Computed values

[ωB97X-D3(BJ)] gaseous Ga(SiH3)3⁺, doublet, cation of: tris(silyl)gallium: shortest Ga-Si distance (center to ligand) = 2.395 Å, longest Ga-Si distance (center to ligand) = 2.520 Å, smallest Si-Ga-Si angle = 81 degrees, largest Si-Ga-Si angle = 142 degrees